Relaxed structures from a DFT study of C substituting for Si at the coincidence interface of Si-terminated NiSi2(111) with Si-terminated 3C-SiC(111)

They can include metastable forms and reference structures, such as a clean host or a free molecule. Learned potentials proposed many of the starting structures, and made any amorphous part.

A periodic cell (C53Ni36Si123), relaxed in r2SCAN with the first 53 atoms held:
212
Lattice="11.424 0 0 -5.712 9.8935 0 0 0 22.908" pbc="T T T"
Ni 3.898 2.085 0.01
Ni 7.672 2.325 0.01
Ni 5.577 5.473 0.01
Ni 0.246 2.235 0.47
Ni -3.891 8.561 0.47
Ni 3.656 8.981 0.47
Ni -1.801 5.4 0.63
Ni 1.938 5.625 0.63
Ni -0.126 8.751 0.63
Si 2.005 0.93 0.915
Si 9.618 1.262 0.915
Si 5.524 7.69 0.915
Si 5.745 1.11 0.989
Si 3.809 4.361 0.989
Si 7.593 4.412 0.989
Si 0.129 4.414 1.189
Si -1.945 7.572 1.189
Si 1.827 7.79 1.189
Si -5.708 9.89 19.834
Si 3.042 0.821 20.099
Si 6.178 1.5 20.095
Si 9.194 2.215 20.099
Si 0.776 2.957 20.073
Si 3.931 3.791 20.095
Si 7.038 4.592 20.095
Si -1.379 5.365 20.126
Si 1.758 6.009 20.126
Si 4.911 6.846 20.099
Si -3.531 7.741 20.073
Si -0.368 8.403 20.126
Si 2.766 9.079 20.073
C 9.785 0.465 20.57
C 1.231 1.185 20.57
C 6.131 8.233 20.57
C 4.431 2.074 20.747
C 7.415 2.792 20.747
C -1.005 3.548 20.674
C 2.133 4.172 20.678
C 5.301 5.017 20.747
C -3.157 5.958 20.678
C 0.004 6.592 20.711
C 3.144 7.24 20.674
C -2.128 8.987 20.674
C 1.035 9.646 20.678
Si -5.708 9.89 22.236
Si 5.716 3.294 22.285
Si -1.512 3.404 22.504
Si 1.989 3.573 22.499
Si -3.604 6.383 22.499
Si 3.522 6.873 22.504
Si -1.999 9.499 22.504
Si 1.626 9.821 22.499
Si 0.004 6.592 22.613
Si 3.796 2.179 2.445
Si 7.594 2.233 2.434
Si 5.646 5.499 2.43
Si 0.004 2.212 2.7
Si -3.886 8.768 2.685
Si 3.713 8.873 2.687
Si -1.904 5.482 2.821
Si 1.867 5.554 2.826
Si -0.08 8.784 2.821
Ni 7.528 4.397 3.336
Ni 5.564 7.647 3.307
Ni 1.943 1.098 3.393
Ni 5.696 1.145 3.357
Ni 9.434 1.199 3.407
Ni 3.797 4.366 3.355
Ni -1.996 7.686 3.528
Ni 0 4.386 3.552
Ni 1.859 7.755 3.555
Si 11.365 0.001 4.083
Si 5.672 3.298 4.116
Si 7.483 6.605 4.094
Si 7.569 0.05 4.247
Si 1.901 3.282 4.212
Si 9.479 3.345 4.23
Si 3.726 6.592 4.223
Si -1.923 9.887 4.216
Si -0.048 6.616 4.259
Si 5.649 1.086 5.721
Si 3.739 4.424 5.713
Si 7.557 4.422 5.688
Si 5.562 7.718 5.673
Si 1.869 1.11 5.753
Si 9.435 1.157 5.775
Si -1.996 7.7 5.828
Si -0.006 4.427 5.862
Si 1.827 7.75 5.873
Ni 7.457 6.63 6.345
Ni 11.339 0.012 6.363
Ni 5.659 3.302 6.401
Ni 1.884 3.341 6.549
Ni -0.056 6.63 6.502
Ni -1.953 9.856 6.547
Ni 7.507 0.029 6.595
Ni -1.935 3.396 6.566
Ni 3.679 6.615 6.566
Si 5.608 5.483 7.125
Si 3.787 2.185 7.164
Si 7.567 2.262 7.177
Si -1.968 5.614 7.233
Si -0.019 2.147 7.288
Si -3.967 8.815 7.331
Si 3.775 8.861 7.426
Si 1.718 5.548 7.521
Si -0.067 8.686 7.527
Si 7.264 6.669 8.647
Si 5.699 3.275 8.757
Si 7.448 0.022 8.95
Si -1.718 3.247 8.918
Si 1.985 3.308 8.89
Si 3.648 6.646 8.909
Si -1.996 9.743 8.882
C -2.451 6.063 8.958
Ni 3.881 2.108 9.362
Ni 7.641 2.313 9.383
Ni 5.575 5.432 9.353
Ni 0.186 2.025 9.556
Ni -3.95 8.634 9.7
Ni 3.588 8.883 9.812
Ni 1.925 5.504 9.893
Ni -0.194 8.78 9.93
Si 7.524 4.447 10.236
Si -2 7.413 10.228
Si 2.179 0.984 10.327
Si 5.767 1.206 10.293
Si 9.424 1.323 10.334
Si 3.852 4.245 10.293
Ni -1.618 5.098 10.3
Si 5.442 7.452 10.349
Si 1.721 7.708 10.33
Si 5.666 9.829 10.381
Si 0.303 4.063 10.543
Si -0.369 8.392 12.396
Si -1.308 5.292 12.518
Si 1.801 6.04 12.454
Si -3.408 7.622 12.516
Si 2.69 9.029 12.52
Si 3.022 0.804 12.569
Si 6.153 1.494 12.585
Si 9.261 2.178 12.603
Si 0.848 3.094 12.649
Si 3.976 3.835 12.605
Si 7.111 4.553 12.586
Si 4.946 6.87 12.607
Si -5.689 9.881 12.686
C 0.039 6.586 13.086
C -2.136 8.915 13.103
C 0.936 9.609 13.141
C 9.674 0.42 13.24
C 1.296 1.312 13.233
C 4.389 2.04 13.17
C 7.498 2.748 13.165
C -0.915 3.518 13.234
C 2.223 4.313 13.218
C 5.345 5.074 13.174
C -3.038 5.846 13.192
C 3.147 7.287 13.152
C 6.263 8.118 13.222
Si 0.031 6.591 15.013
Si -2.148 8.886 15.024
Si 9.671 0.46 15.104
Si 1.321 1.29 15.104
Si 4.4 2.029 15.077
Si 7.492 2.766 15.081
Si -0.891 3.54 15.096
Si 2.211 4.319 15.099
Si 5.316 5.071 15.087
Si -3.042 5.84 15.082
Si 3.113 7.316 15.053
Si 6.221 8.106 15.094
Si 0.914 9.61 15.051
C -3.895 9.401 15.649
C 4.867 0.248 15.665
C 7.92 0.985 15.694
C -0.455 1.77 15.675
C 2.646 2.547 15.703
C 5.733 3.287 15.686
C 8.79 4.055 15.701
C 0.44 4.821 15.68
C 3.548 5.565 15.698
C 6.635 6.335 15.707
C -1.716 7.114 15.661
C 1.353 7.835 15.664
C 4.429 8.573 15.656
Si -0.461 1.77 17.54
Si 4.425 8.579 17.531
Si -3.91 9.407 17.527
Si 4.852 0.252 17.576
Si 7.918 0.98 17.585
Si 2.63 2.546 17.591
Si 5.725 3.289 17.591
Si 8.789 4.051 17.595
Si 0.427 4.819 17.585
Si 3.539 5.57 17.594
Si 6.631 6.346 17.593
Si -1.725 7.122 17.575
Si 1.347 7.835 17.577
C -5.695 9.883 18.009
C 3.098 0.791 18.186
C 6.16 1.509 18.2
C 9.203 2.261 18.191
C 0.837 3.033 18.174
C 3.966 3.804 18.205
C 7.045 4.559 18.207
C -1.331 5.342 18.212
C 1.768 6.054 18.213
C 4.878 6.819 18.194
C -3.477 7.654 18.171
C -0.396 8.377 18.208
C 2.684 9.082 18.17

A periodic cell (C53Ni36Si123), relaxed in r2SCAN with the first 53 atoms held:
212
Lattice="11.424 0 0 -5.712 9.8935 0 0 0 22.908" pbc="T T T"
Ni 3.898 2.085 0.01
Ni 7.672 2.325 0.01
Ni 5.577 5.473 0.01
Ni 0.246 2.235 0.47
Ni -3.891 8.561 0.47
Ni 3.656 8.981 0.47
Ni -1.801 5.4 0.63
Ni 1.938 5.625 0.63
Ni -0.126 8.751 0.63
Si 2.005 0.93 0.915
Si 9.618 1.262 0.915
Si 5.524 7.69 0.915
Si 5.745 1.11 0.989
Si 3.809 4.361 0.989
Si 7.593 4.412 0.989
Si 0.129 4.414 1.189
Si -1.945 7.572 1.189
Si 1.827 7.79 1.189
Si -5.708 9.89 19.834
Si 3.042 0.821 20.099
Si 6.178 1.5 20.095
Si 9.194 2.215 20.099
Si 0.776 2.957 20.073
Si 3.931 3.791 20.095
Si 7.038 4.592 20.095
Si -1.379 5.365 20.126
Si 1.758 6.009 20.126
Si 4.911 6.846 20.099
Si -3.531 7.741 20.073
Si -0.368 8.403 20.126
Si 2.766 9.079 20.073
C 9.785 0.465 20.57
C 1.231 1.185 20.57
C 6.131 8.233 20.57
C 4.431 2.074 20.747
C 7.415 2.792 20.747
C -1.005 3.548 20.674
C 2.133 4.172 20.678
C 5.301 5.017 20.747
C -3.157 5.958 20.678
C 0.004 6.592 20.711
C 3.144 7.24 20.674
C -2.128 8.987 20.674
C 1.035 9.646 20.678
Si -5.708 9.89 22.236
Si 5.716 3.294 22.285
Si -1.512 3.404 22.504
Si 1.989 3.573 22.499
Si -3.604 6.383 22.499
Si 3.522 6.873 22.504
Si -1.999 9.499 22.504
Si 1.626 9.821 22.499
Si 0.004 6.592 22.613
Si 3.826 2.185 2.433
Si 7.63 2.231 2.423
Si 5.684 5.502 2.432
Si 0.038 2.22 2.696
Si -3.822 8.765 2.701
Si 3.784 8.832 2.702
Si -1.866 5.486 2.826
Si 1.905 5.553 2.827
Si -0.036 8.783 2.825
Ni 5.741 1.157 3.318
Ni 3.832 4.368 3.339
Ni 7.567 4.397 3.331
Ni 1.98 1.117 3.361
Ni 9.478 1.184 3.369
Ni 5.672 7.624 3.394
Ni 0.037 4.399 3.57
Ni -1.929 7.676 3.562
Ni 1.894 7.739 3.57
Si 0.001 0.008 4.072
Si 5.706 3.303 4.095
Si 3.829 0.009 4.173
Si 7.608 0.053 4.201
Si -1.909 3.33 4.196
Si 1.945 3.289 4.221
Si 3.787 6.59 4.219
Si 7.589 6.576 4.217
Si -0.002 6.609 4.335
Si 5.682 1.117 5.676
Si 9.502 1.118 5.733
Si 3.813 4.421 5.691
Si 7.621 4.395 5.67
Si 1.918 1.121 5.752
Si 5.739 7.694 5.778
Si 0.034 4.413 5.867
Si -1.929 7.723 5.882
Si 1.878 7.743 5.879
Ni 11.415 0.009 6.333
Ni 3.805 0.011 6.434
Ni 5.705 3.322 6.378
Ni 7.542 0.018 6.531
Ni -1.874 3.337 6.519
Ni 3.765 6.62 6.546
Ni 1.949 3.375 6.562
Ni -3.759 6.529 6.553
Ni -0.003 6.621 6.672
Si 7.606 2.241 7.118
Si 3.834 2.168 7.202
Si 5.688 5.498 7.158
Si 0.052 2.122 7.315
Si 3.839 8.886 7.326
Si -1.867 5.488 7.449
Si -3.838 8.853 7.396
Si 1.895 5.538 7.458
Si -0.13 8.86 7.484
Si 5.706 3.369 8.7
Si 7.532 0.057 8.854
Si -1.811 3.317 8.854
Si 1.967 3.347 8.917
Si 7.632 6.455 8.881
Si 3.732 6.717 8.878
Si -0.034 6.674 9.018
Ni 7.608 2.319 9.314
Ni 3.875 2.245 9.416
Ni 5.625 5.488 9.368
Ni 0.077 2.226 9.579
Ni 3.69 8.96 9.646
Ni -4.035 8.522 9.673
Ni -1.777 5.38 9.88
Ni 1.91 5.702 9.871
Ni -0.21 8.823 9.905
C 4.384 0.492 9.977
Si 0.012 0.029 10.269
Si 2.613 0.541 10.292
Si 9.428 1.377 10.304
Si 3.833 4.372 10.265
Si 7.511 4.407 10.268
Si 5.429 7.518 10.348
Si 5.936 1.345 10.351
Si 0.2 4.29 10.442
Si -2.131 7.586 10.395
Si 1.827 7.949 10.452
Si -1.355 5.305 12.421
Si 1.788 6.058 12.424
Si -0.424 8.385 12.455
Si 3.011 0.786 12.601
Si 9.221 2.172 12.582
Si 0.802 3.108 12.56
Si 3.95 3.842 12.574
Si 7.075 4.539 12.587
Si 4.925 6.884 12.59
Si -3.411 7.632 12.573
Si 2.617 9.012 12.573
Si -5.703 9.891 12.616
Si 6.138 1.499 12.651
C 0.003 6.579 13.05
C 9.646 0.411 13.203
C 1.27 1.329 13.19
C 4.365 2.047 13.167
C 7.477 2.747 13.189
C -0.957 3.528 13.163
C 2.183 4.315 13.166
C 5.317 5.078 13.164
C -3.057 5.833 13.172
C 3.129 7.282 13.17
C 6.245 8.133 13.206
C -2.156 8.927 13.188
C 0.883 9.61 13.188
Si 0.004 6.583 15.002
Si 9.654 0.458 15.081
Si 1.299 1.299 15.074
Si 4.38 2.036 15.083
Si 7.478 2.767 15.092
Si -0.915 3.546 15.052
Si 2.185 4.315 15.066
Si 5.296 5.073 15.078
Si -3.055 5.834 15.072
Si 3.096 7.311 15.057
Si 6.201 8.116 15.082
Si -2.167 8.895 15.068
Si 0.883 9.611 15.084
C -0.475 1.777 15.646
C -3.921 9.412 15.649
C 4.847 0.259 15.693
C 7.907 0.983 15.695
C 2.624 2.551 15.689
C 5.717 3.291 15.687
C 8.78 4.055 15.694
C 0.418 4.816 15.657
C 3.526 5.557 15.687
C 6.62 6.339 15.69
C -1.734 7.11 15.665
C 1.33 7.828 15.662
C 4.411 8.576 15.65
Si -0.474 1.774 17.525
Si 4.414 8.582 17.527
Si -3.927 9.414 17.526
Si 4.84 0.259 17.592
Si 7.912 0.979 17.587
Si 2.616 2.549 17.584
Si 5.716 3.292 17.592
Si 8.783 4.052 17.592
Si 0.415 4.816 17.575
Si 3.526 5.566 17.588
Si 6.622 6.348 17.584
Si -1.736 7.119 17.578
Si 1.334 7.83 17.578
C -5.708 9.888 18.005
C 3.085 0.795 18.187
C 6.154 1.513 18.203
C 9.196 2.264 18.186
C 0.826 3.033 18.166
C 3.956 3.803 18.202
C 7.039 4.562 18.202
C -1.337 5.34 18.21
C 1.757 6.05 18.208
C 4.868 6.819 18.186
C -3.487 7.657 18.167
C -0.406 8.377 18.209
C 2.673 9.08 18.168

A periodic cell (C53Ni36Si123), relaxed in r2SCAN with the first 53 atoms held:
212
Lattice="11.424 0 0 -5.712 9.8935 0 0 0 22.908" pbc="T T T"
Ni 3.898 2.085 0.01
Ni 7.672 2.325 0.01
Ni 5.577 5.473 0.01
Ni 0.246 2.235 0.47
Ni -3.891 8.561 0.47
Ni 3.656 8.981 0.47
Ni -1.801 5.4 0.63
Ni 1.938 5.625 0.63
Ni -0.126 8.751 0.63
Si 2.005 0.93 0.915
Si 9.618 1.262 0.915
Si 5.524 7.69 0.915
Si 5.745 1.11 0.989
Si 3.809 4.361 0.989
Si 7.593 4.412 0.989
Si 0.129 4.414 1.189
Si -1.945 7.572 1.189
Si 1.827 7.79 1.189
Si -5.708 9.89 19.834
Si 3.042 0.821 20.099
Si 6.178 1.5 20.095
Si 9.194 2.215 20.099
Si 0.776 2.957 20.073
Si 3.931 3.791 20.095
Si 7.038 4.592 20.095
Si -1.379 5.365 20.126
Si 1.758 6.009 20.126
Si 4.911 6.846 20.099
Si -3.531 7.741 20.073
Si -0.368 8.403 20.126
Si 2.766 9.079 20.073
C 9.785 0.465 20.57
C 1.231 1.185 20.57
C 6.131 8.233 20.57
C 4.431 2.074 20.747
C 7.415 2.792 20.747
C -1.005 3.548 20.674
C 2.133 4.172 20.678
C 5.301 5.017 20.747
C -3.157 5.958 20.678
C 0.004 6.592 20.711
C 3.144 7.24 20.674
C -2.128 8.987 20.674
C 1.035 9.646 20.678
Si -5.708 9.89 22.236
Si 5.716 3.294 22.285
Si -1.512 3.404 22.504
Si 1.989 3.573 22.499
Si -3.604 6.383 22.499
Si 3.522 6.873 22.504
Si -1.999 9.499 22.504
Si 1.626 9.821 22.499
Si 0.004 6.592 22.613
Si 3.831 2.175 2.43
Si 7.629 2.223 2.43
Si 5.688 5.488 2.429
Si 0.048 2.202 2.701
Si -3.821 8.752 2.7
Si 3.786 8.828 2.7
Si -1.859 5.474 2.823
Si 1.905 5.539 2.823
Si -0.033 8.765 2.823
Ni 5.737 1.129 3.326
Ni 3.83 4.357 3.325
Ni 7.578 4.395 3.325
Ni 2 1.097 3.387
Ni 9.476 1.175 3.387
Ni 5.67 7.61 3.386
Ni 0.039 4.383 3.569
Ni -1.928 7.665 3.567
Ni 1.899 7.727 3.568
Si 5.715 3.292 4.074
Si -5.709 9.888 4.069
Si 7.61 0.038 4.218
Si -1.909 3.321 4.208
Si 1.95 3.279 4.218
Si 3.792 6.569 4.208
Si 7.586 6.561 4.216
Si -1.872 9.881 4.208
Si 0.004 6.591 4.326
Si 5.701 1.107 5.686
Si 3.828 4.404 5.686
Si 7.621 4.377 5.687
Si 1.946 1.115 5.76
Si 9.49 1.121 5.76
Si 5.714 7.652 5.759
Si 0.034 4.379 5.864
Si -1.927 7.676 5.864
Si 1.908 7.727 5.864
Ni 5.716 3.297 6.312
Ni -5.708 9.891 6.324
Ni -1.87 3.324 6.534
Ni 3.775 6.605 6.532
Ni -1.89 9.852 6.533
Ni 7.551 0.005 6.561
Ni 1.95 3.351 6.561
Ni 7.65 6.53 6.56
Ni 0.005 6.593 6.657
Si 3.892 2.208 7.179
Si 7.569 2.257 7.179
Si 5.688 5.419 7.177
Si 0.047 2.116 7.311
Si -3.895 8.792 7.311
Si 3.858 8.867 7.312
Si -1.88 5.473 7.449
Si 1.916 5.518 7.446
Si -0.022 8.783 7.447
Si 7.51 0.068 8.912
Si -1.831 3.291 8.865
Si 2.025 3.353 8.911
Si 7.614 6.46 8.911
Si 3.781 6.65 8.865
Si -1.935 9.834 8.865
Si 0.004 6.592 9.008
Ni 3.977 2.199 9.386
Ni 7.536 2.336 9.386
Ni 5.637 5.349 9.383
Ni 0.161 2.186 9.61
Ni -3.888 8.657 9.611
Ni 3.738 8.929 9.613
Ni -1.79 5.374 9.856
Ni 1.955 5.644 9.852
Ni -0.154 8.755 9.855
C 5.72 3.293 9.997
Si 2.195 1.056 10.287
Si 5.785 1.269 10.327
Si 9.414 1.364 10.289
Si 3.929 4.248 10.325
Si 7.434 4.367 10.328
Si 5.538 7.461 10.289
Si -5.708 9.888 10.307
Si 0.198 4.296 10.448
Si -2.081 7.57 10.447
Si 1.891 7.904 10.448
Si -1.348 5.31 12.432
Si 1.792 6.064 12.432
Si -0.429 8.405 12.431
Si 2.994 0.832 12.577
Si 6.118 1.487 12.612
Si 9.212 2.168 12.579
Si 0.794 3.128 12.575
Si 3.951 3.852 12.611
Si 7.082 4.546 12.613
Si 4.946 6.885 12.578
Si -3.391 7.642 12.576
Si 2.613 9.008 12.574
Si -5.707 9.891 12.637
C 0.004 6.593 13.048
C 9.641 0.41 13.203
C 1.257 1.34 13.203
C 4.359 2.059 13.176
C 7.466 2.737 13.177
C -0.968 3.53 13.167
C 2.18 4.327 13.183
C 5.325 5.088 13.177
C -3.045 5.841 13.183
C 3.144 7.282 13.167
C 6.254 8.135 13.203
C -2.161 8.966 13.166
C 0.88 9.609 13.182
Si 0.005 6.592 14.999
Si 9.65 0.46 15.083
Si 1.296 1.306 15.082
Si 4.379 2.041 15.085
Si 7.472 2.763 15.086
Si -0.921 3.549 15.056
Si 2.182 4.324 15.076
Si 5.3 5.08 15.086
Si -3.049 5.841 15.076
Si 3.103 7.313 15.056
Si 6.205 8.118 15.083
Si -2.169 8.916 15.056
Si 0.881 9.613 15.076
C -0.479 1.78 15.649
C 4.415 8.58 15.649
C -3.921 9.418 15.649
C 4.847 0.266 15.692
C 7.904 0.983 15.694
C 2.621 2.556 15.694
C 5.717 3.295 15.688
C 8.775 4.056 15.693
C 0.413 4.822 15.659
C 3.528 5.562 15.693
C 6.625 6.344 15.694
C -1.733 7.125 15.659
C 1.334 7.831 15.658
Si -0.476 1.777 17.527
Si 4.415 8.584 17.527
Si -3.926 9.416 17.527
Si 4.841 0.261 17.59
Si 7.91 0.98 17.586
Si 2.615 2.552 17.586
Si 5.716 3.295 17.593
Si 8.781 4.053 17.591
Si 0.412 4.82 17.575
Si 3.527 5.569 17.591
Si 6.623 6.352 17.586
Si -1.735 7.126 17.575
Si 1.336 7.832 17.575
C -5.708 9.89 18.005
C 3.086 0.797 18.187
C 6.154 1.514 18.203
C 9.194 2.265 18.187
C 0.825 3.036 18.167
C 3.955 3.805 18.203
C 7.039 4.564 18.203
C -1.34 5.344 18.208
C 1.757 6.053 18.208
C 4.869 6.822 18.187
C -3.486 7.66 18.167
C -0.405 8.38 18.208
C 2.674 9.081 18.167

A slab (C53Ni36Si123), relaxed in r2SCAN with the first 53 atoms held:
212
Lattice="11.424 0 0 -5.712 9.8935 0 0 0 33.66" pbc="T T F"
Si -5.708 9.89 13.763
Si 3.042 0.821 14.028
Si 6.178 1.5 14.024
Si 9.194 2.215 14.028
Si 0.776 2.957 14.002
Si 3.931 3.791 14.024
Si 7.038 4.592 14.024
Si 4.911 6.846 14.028
Si -3.531 7.741 14.002
Si 2.766 9.078 14.002
Si -1.379 5.365 14.056
Si 1.758 6.009 14.056
Si -0.368 8.403 14.056
C 9.785 0.465 14.499
C 1.231 1.185 14.499
C 6.131 8.232 14.499
C -1.005 3.548 14.603
C 2.133 4.172 14.607
C -3.157 5.958 14.607
C 0.004 6.592 14.64
C 3.144 7.24 14.603
C -2.128 8.987 14.603
C 1.035 9.646 14.607
C 4.431 2.074 14.676
C 7.415 2.792 14.676
C 5.301 5.017 14.676
Si 5.716 3.294 16.214
Si -5.708 9.89 16.165
Si -1.512 3.404 16.433
Si 1.989 3.573 16.428
Si -3.604 6.382 16.428
Si 3.522 6.873 16.433
Si -1.999 9.499 16.433
Si 1.626 9.821 16.428
Si 0.004 6.592 16.542
Ni 3.898 2.085 16.847
Ni 7.672 2.324 16.847
Ni 5.577 5.473 16.847
Ni 0.246 2.234 17.307
Ni -3.891 8.561 17.307
Ni 3.656 8.981 17.307
Ni -1.802 5.4 17.468
Ni 1.938 5.625 17.468
Ni -0.126 8.751 17.468
Si 2.005 0.93 17.752
Si 5.745 1.109 17.826
Si 9.618 1.262 17.752
Si 3.809 4.361 17.826
Si 7.593 4.412 17.826
Si 5.524 7.69 17.752
Si 0.129 4.414 18.026
Si -1.945 7.572 18.026
Si 1.827 7.79 18.026
C 6.162 8.106 5.719
Si 3.094 0.772 6.459
Si 6.157 1.518 6.49
Si 9.239 2.279 6.466
Si 0.872 3.044 6.459
Si 3.958 3.813 6.48
Si 7.049 4.548 6.475
Si -1.31 5.344 6.463
Si 1.769 6.075 6.464
Si -0.438 8.355 6.462
Si 2.62 9.124 6.454
Si 4.906 6.903 6.597
Si -3.589 7.631 6.593
Si 5.737 9.801 6.588
C 9.687 0.467 7.026
C 1.316 1.233 7.025
C 3.114 7.359 7.032
C -2.224 8.873 7.033
C 4.401 2.038 7.081
C 7.484 2.776 7.082
C -0.884 3.56 7.054
C 2.199 4.305 7.073
C 5.301 5.102 7.055
C -3.094 5.858 7.05
C 0.013 6.594 7.073
C 0.87 9.627 7.072
C 6.159 8.114 7.378
Si 9.669 0.488 8.973
Si 1.32 1.265 8.972
Si 4.395 2.029 8.991
Si 7.477 2.784 8.991
Si -0.881 3.558 8.966
Si 2.193 4.312 8.987
Si 5.287 5.078 9.006
Si -3.069 5.84 9
Si 0.008 6.59 8.986
Si 3.085 7.345 8.98
Si -2.189 8.878 8.981
Si 0.883 9.625 8.984
Si 6.166 8.114 9.171
C -0.45 1.78 9.538
C 4.839 0.247 9.584
C 7.915 0.997 9.579
C 2.629 2.538 9.58
C 5.718 3.298 9.594
C 8.791 4.063 9.586
C 0.434 4.819 9.592
C 3.521 5.576 9.589
C 6.612 6.327 9.647
C -1.745 7.109 9.591
C 1.331 7.848 9.586
C 4.381 8.606 9.601
C -3.919 9.403 9.6
Si -0.464 1.776 11.441
Si 4.84 0.255 11.507
Si 7.915 0.987 11.499
Si 2.618 2.545 11.5
Si 5.716 3.294 11.514
Si 8.789 4.054 11.509
Si 0.422 4.815 11.511
Si 3.523 5.574 11.511
Si 6.621 6.336 11.539
Si -1.742 7.12 11.515
Si 1.335 7.84 11.512
Si 4.394 8.599 11.479
Si -3.919 9.42 11.478
C -5.708 9.892 11.927
C 3.092 0.797 12.107
C 6.156 1.511 12.107
C 9.203 2.267 12.091
C 0.832 3.032 12.084
C 3.953 3.806 12.11
C 7.044 4.555 12.125
C -1.335 5.341 12.129
C 1.758 6.057 12.129
C 4.861 6.824 12.107
C -3.489 7.655 12.096
C -0.409 8.378 12.127
C 2.663 9.091 12.097
Si 3.834 2.171 19.272
Si 7.632 2.23 19.263
Si 5.682 5.488 19.274
Si 0.055 2.21 19.525
Si -3.816 8.747 19.528
Si 3.783 8.828 19.525
Si -1.873 5.473 19.665
Si 1.918 5.531 19.667
Si -0.03 8.783 19.665
Ni 1.983 1.083 20.194
Ni 5.747 1.163 20.185
Ni 9.5 1.175 20.174
Ni 3.85 4.34 20.195
Ni 7.552 4.386 20.184
Ni 5.661 7.637 20.194
Ni 0.034 4.374 20.399
Ni -1.934 7.678 20.403
Ni 1.914 7.735 20.398
Si 0 0.002 20.912
Si 3.845 0.018 21.032
Si 7.629 0.062 21.025
Si 1.954 3.261 21.041
Si 9.493 3.315 21.027
Si 3.808 6.559 21.042
Si 7.563 6.569 21.027
Si 5.715 3.298 21.063
Si 0.005 6.595 21.108
Si 1.946 1.103 22.55
Si 9.504 1.13 22.526
Si 5.706 7.662 22.549
Si 5.725 1.138 22.553
Si 3.841 4.369 22.573
Si 7.582 4.389 22.551
Si 0.012 4.393 22.681
Si -1.909 7.693 22.688
Si 1.91 7.708 22.681
Ni -0.003 0.005 23.227
Ni 3.84 0.027 23.342
Ni 7.62 0.039 23.348
Ni 9.493 3.308 23.343
Ni 7.59 6.57 23.344
Ni 1.936 3.285 23.368
Ni 5.718 3.298 23.416
Ni 0.01 6.595 23.405
Ni 3.816 6.568 23.362
Si -0.005 2.193 24.098
Si -3.797 8.792 24.09
Si 3.815 8.801 24.098
Si 3.82 2.18 24.209
Si 7.618 2.209 24.186
Si -1.917 5.517 24.165
Si 1.9 5.491 24.185
Si 5.724 5.499 24.208
Si -0.003 8.802 24.165
Si 11.412 0.011 25.637
Si 7.625 0.028 25.716
Si 1.929 3.298 25.736
Si 9.505 3.29 25.714
Si 3.817 6.576 25.735
Si 5.713 3.301 25.771
Si -3.776 6.606 25.785
Si -0.038 6.621 25.827
Si -1.889 9.863 25.787
Ni -3.87 8.834 26.306
Ni 0.002 2.197 26.374
Ni -1.906 5.432 26.389
Ni 1.924 5.484 26.441
Ni 0.065 8.835 26.391
Ni 3.815 8.794 26.373
Ni 3.813 2.215 26.475
Ni 7.618 2.204 26.476
Ni 5.699 5.489 26.473
Si 1.908 1.067 27.105
Si 9.536 1.093 27.088
Si -0.011 4.407 27.115
Si 1.895 7.699 27.117
Si 5.743 7.711 27.102
Si 5.701 1.079 27.169
Si 3.809 4.398 27.164
Si 7.63 4.426 27.17
